Benchmark for transjordanite (Ni2P)

Formation energy. Experiment gives -44 kcal/mol, or -0.636 eV/atom (formation enthalpy, 298 K) and -184.9 kJ/mol, or -0.6388 eV/atom (formation enthalpy, hexagonal, 298 K). Calculations give -0.488 eV/atom with GGA-PBE, -0.519 eV/atom with r2SCAN+D4, -0.663 eV/atom with HSE06+D3, -0.542 eV/atom with HSE, -0.564 eV/atom with GGA-PBEsol, -0.456 eV/atom with revPBE, -0.386 eV/atom with MS2, -0.506 eV/atom with r2SCAN+rVV10, -0.398 eV/atom with B3LYP, -0.492 eV/atom with MACE-MPA-0 (a learned potential that was trained on PBE), at its own relaxed structure and not DFT's, -0.443 eV/atom with RPBE, -0.586 eV/atom with LDA, -0.545 eV/atom with PBE0 and -0.491 eV/atom with r²SCAN.

Density. Experiment gives 7.33 g/cm³ (300 K) and 7.2 g/cm³ (pycnometry). Calculations give 7.627 g/cm³ with GGA-PBEsol, 7.61 g/cm³ with r2SCAN+rVV10, 7.54 g/cm³ with r²SCAN and 7.33 g/cm³ with GGA-PBE.

Band gap. Experiment gives 0 eV (metallic, no gap). Calculations give 0.00 eV with LAK, 0.00 eV with r2SCAN+rVV10, 0.00 eV with GGA-PBE, 0.00 eV with PW91, 0.00 eV with r²SCAN, 0.00 eV with HISS, 0.00 eV with PBEsol+DMFT, 0.00 eV with HSE, 0.00 eV with revTPSS, 0.00 eV with WC, 0.00 eV with LDA (VWN), 0.00 eV with GGA-PBEsol, 0.00 eV with LDA and 0.00 eV with MS-B86bl.